Q: What does r2SCAN meta-GGA give for W2Mo2C3(10-11) in P63/mmc?
A: The surface energy is 3.34 J m⁻².

Q: What does r2SCAN meta-GGA give for Sr2Ga3Ge(010) in Fmmm?
A: The surface energy is 1.05 J m⁻².

Q: What does r2SCAN meta-GGA give for the (10-10) surface of Zr2TaWC4 in P63/mmc?
A: The surface energy is 2.35 J m⁻².

Task: estimate the r2SCAN meta-GGA result for K2Sn2O3(110) in I213 (remark: may be polar).
Answer: surface energy 0.56 J m⁻²

Task: estimate the r2SCAN meta-GGA result for CuAl3PN5(100) in P21.
Answer: surface energy 1.91 J m⁻²

Task: estimate the r2SCAN meta-GGA result for the (30-1) surface of Pd5Sb3 in C2/c.
Answer: surface energy 0.64 J m⁻²

Q: What does r2SCAN meta-GGA give for the (014) surface of CdHfO3 in Pnma?
A: The surface energy is 1.39 J m⁻².

Q: What does r2SCAN meta-GGA give for CaCeHfPN5(011) in Fmmm (another cut) (remark: may be polar)?
A: The surface energy is 2.18 J m⁻².

Q: What does r2SCAN meta-GGA give for Zr9C6As4(001) in C2/m?
A: The surface energy is 0.04 J m⁻².

Task: estimate the r2SCAN meta-GGA result for Co2FeAl(103) in P4/mmm.
Answer: surface energy 2.62 J m⁻²

Q: What does r2SCAN+rVV10 give for Cs6Pb5InBr18(100) in P1?
A: The surface energy is 0.25 J m⁻².

Q: What does r2SCAN meta-GGA give for a (111)-oriented surface of Ag (silver)?
A: The surface energy is 0.91 J m⁻².
In the lab, Ag (Fm-3m) shows a mean surface energy of 1.14 J/m² (crystal-vapour).

Task: estimate the r2SCAN+rVV10 result for Au2InBi2(10-14) in P63/mmc.
Answer: surface energy 0.64 J m⁻²

Task: estimate the r2SCAN meta-GGA result for ScCrTa2O8(010) in Imm2.
Answer: surface energy 0.94 J m⁻²

Q: What does r2SCAN+rVV10 give for the (201) surface of Sc3TaN4 in Cmmm?
A: The surface energy is 1.74 J m⁻².

Q: What does r2SCAN meta-GGA give for SrRu2Al2B(001) in P4/mmm?
A: The surface energy is 1.13 J m⁻².

Q: What does r2SCAN+rVV10 give for Zn4GeTe5(121) in I-4?
A: The surface energy is 0.40 J m⁻².

Task: estimate the r2SCAN meta-GGA result for TiFeOs2Al2(111) in Cmmm.
Answer: surface energy 2.43 J m⁻²

Q: What does r2SCAN meta-GGA give for the (01-12) surface of SrLa7GaAl7O24 in R3?
A: The surface energy is 1.53 J m⁻².

Q: What does r2SCAN meta-GGA give for the (10-1) surface of BaSr3Ag4 in Pm?
A: The surface energy is 0.53 J m⁻².

Q: What does r2SCAN meta-GGA give for Li10BaLa4Al4SiO20(42-3) in Cm?
A: The surface energy is 1.29 J m⁻².

Q: What does r2SCAN+rVV10 give for Ca4Sn3Te7(110) in I4/mmm?
A: The surface energy is 0.39 J m⁻².

Task: estimate the r2SCAN+D4 result for SbTe3(110) in Cmcm (remark: perhaps lowered by a distortion).
Answer: surface energy 0.12 J m⁻²

Q: What does r2SCAN meta-GGA give for Ca4Ti3O10(001) in Pbca?
A: The surface energy is 0.92 J m⁻².